Simulation summary

Formula & Theory & Unit-cell parameter of the host [Å] & Luminescence energy [eV] \\
\hline
Ce:{Lu$_{12}$}[Al$_{4}$Ga$_{4}$](Al$_{8}$Ga$_{4}$)O$_{48}$ & VASP (LDA) & 11.841 & 2.634 \\